Formula  Symmetry  System  Method  Result
SSe2TeZn4  Pmm2  uniaxially strained by +2% along [100]  DFT (PBEsol)  unit-cell parameter a 4.101 Å; length of lattice vector b 4.021 Å; c-axis lattice parameter 11.14 Å; density 5.237 g/cm^3; average distance from each atom to its closest neighbor 2.436 Å; d_min(Zn–first shell) 2.368 Å
ZnInGaTe4  C2  -3% biaxial strain in the (001) plane  r2SCAN meta-GGA  unit-cell parameter a 8.704 Å; length of lattice vector b 11.98 Å; c-axis lattice parameter 6.025 Å; density 5.828 g/cm^3; average distance from each atom to its closest neighbor 2.649 Å; d_min(In–first shell) 2.780 Å
Ag2AlAsPt2  P4mm  -  DFT (PBEsol)  unit-cell parameter a 3.983 Å; c-axis lattice parameter 6.375 Å; density 11.62 g/cm^3; average distance from each atom to its closest neighbor 2.550 Å; d_min(Pt–first shell) 2.531 Å; longest Pt bond length in the first coordination shell 3.026 Å
O6Pb2SnTi  I4/m  -  DFT (PBE)  unit-cell parameter a 5.691 Å; c-axis lattice parameter 8.164 Å; density 8.503 g/cm^3; average distance from each atom to its closest neighbor 2.131 Å; d_min(Sn–first shell) 2.086 Å; longest Sn bond length in the first coordination shell 2.092 Å
CuNaS4Y2  Cmcm  -  DFT (PBEsol)  unit-cell parameter a 3.854 Å; length of lattice vector b 12.88 Å; c-axis lattice parameter 13.47 Å; density 3.901 g/cm^3; average distance from each atom to its closest neighbor 2.530 Å; d_min(Y–first shell) 2.684 Å
Co2Rh3Ru  C2/m  +2.4% biaxial strain parallel to (001)  DFT (PBEsol)  unit-cell parameter a 4.648 Å; length of lattice vector b 8.021 Å; c-axis lattice parameter 4.446 Å; density 11.27 g/cm^3; average distance from each atom to its closest neighbor 2.586 Å; d_min(Ru–first shell) 2.571 Å
Ag2AsLi2Sb3Sn2  Fmm2  -1.6% biaxial strain parallel to (100)  DFT (PBE)  unit-cell parameter a 9.400 Å; length of lattice vector b 9.268 Å; c-axis lattice parameter 12.28 Å; density 5.631 g/cm^3; average distance from each atom to its closest neighbor 2.708 Å; d_min(Li–first shell) 2.752 Å
AlBNSb  Pmm2  -  DFT (PBEsol)  unit-cell parameter a 2.757 Å; length of lattice vector b 3.779 Å; c-axis lattice parameter 5.553 Å; density 4.983 g/cm^3; average distance from each atom to its closest neighbor 1.887 Å; d_min(N–first shell) 1.562 Å